Computed values

CaMgPCl (10-10) [P63mc] | DFT (r2SCAN) | γ_surf: 0.57 J m⁻²
CaSiAs2 (102) [I-42d] | DFT (r2SCAN) (remark: perhaps lowered by a distortion) | γ_surf: 0.63 J m⁻²
LaMg2Zn4 [I4/mmm], (112) surface | DFT (r2SCAN) | γ_surf: 0.86 J m⁻²
half-Heusler NbIrSn (100) | DFT (r2SCAN) | γ_surf: 2.45 J m⁻²
PdAs2 [Pa-3], (100) surface | DFT (r2SCAN) | γ_surf: 0.88 J m⁻²
Cd2GeTe4 (001) [I-4] | r2SCAN+rVV10 | γ_surf: 0.47 J m⁻²
RbDySe2 (10-11) [R-3m] | r2SCAN+rVV10 | γ_surf: 0.62 J m⁻²
PdSnTe [R3], (0001) surface | DFT (r2SCAN) | γ_surf: 0.72 J m⁻²
Cr5B3 (102) [I4/mcm], no spin | DFT (r2SCAN) | γ_surf: 3.50 J m⁻²
Ta36InSi17C18 (110) [Cm] | DFT (r2SCAN) | γ_surf: 1.87 J m⁻²
ScAl3O6 (2-1-13) [R3] | DFT (r2SCAN) | γ_surf: 1.87 J m⁻²
Hg4Ge23 (210) [Pm-3n] | DFT (r2SCAN) (remark: may be polar) | γ_surf: 0.92 J m⁻²
LuHf2Pt3SnGeBi (010) [C2221] | DFT (r2SCAN) | γ_surf: 1.56 J m⁻²
Mg2HgSe3 [Cc], (13-3) surface | r2SCAN+rVV10 | γ_surf: 0.52 J m⁻²
Be4TeO7 (110) [F-43m] | DFT (r2SCAN) | γ_surf: 1.28 J m⁻²
Fe9Ga (211) [P4/m] | DFT (r2SCAN) | γ_surf: 2.50 J m⁻²
Al4Sn3Ta3S20 (001) [P1] | DFT (r2SCAN) | γ_surf: 0.03 J m⁻²
CaHf15C8N8 (10-1) [Pm] | DFT (LDA) | γ_surf: 1.91 J m⁻²
HfZrOs2Ir2Al2 (001) [P-4m2] | DFT (r2SCAN) (remark: may be polar) | γ_surf: 2.86 J m⁻²
Cu3Ti2Nb2O12 (211) [Pn-3] | r2SCAN+U (remark: may be polar) | γ_surf: 1.35 J m⁻²
ZnSeO3 [Pnma], (001) surface | r2SCAN+rVV10 | γ_surf: 0.43 J m⁻²
trigonal Se [P3121], (01-11) surface | r2SCAN+rVV10 | γ_surf: 0.26 J m⁻²; vs experiment: Se (P3121): mean surface energy 0.291 J/m² (sessile drop)
Mn2Ni3Ga [I4/mmm], (116) surface | DFT (r2SCAN) | γ_surf: 1.76 J m⁻²
ordered NiGe0.75Si0.25 (210) [P21/m], no spin | r2SCAN+rVV10 | γ_surf: 1.82 J m⁻²